| Compound | Symmetry | Case | Functional | Result |
|---|---|---|---|---|
| calcium lithium phosphide (CaLi$_{4}$P$_{2}$) | Cmmm | - | DFT (r2SCAN) | density 1.713 g/cm³; mean distance to the nearest neighbour 2.509 Å; lattice constant a 4.055 Å; lattice constant c 4.059 Å; mean distance from the Li site to its first shell of neighbours 2.861 Å |
| ordered HfSe$_{1.75}$Te$_{0.25}$ | P3m1 | - | r2SCAN+D3(BJ) | lattice constant a 3.774 Å; lattice constant c 25.17 Å; density 7.457 g/cm³; mean distance to the nearest neighbour 2.684 Å; shortest distance from Se to its first shell of neighbours 2.646 Å; longest distance from Se to its first shell of neighbours 2.675 Å |
| Fe4Ni3Pt2 | Imm2 | - | MACE-MPA-0 (machine-learned potential) | bulk modulus 188 GPa |
| Ga$_{6}$P$_{2}$AsSb$_{3}$ | P3m1 | (0001) plane strained biaxially by +2% | DFT (r2SCAN) | strain normal to the (0001) plane -0.850 % |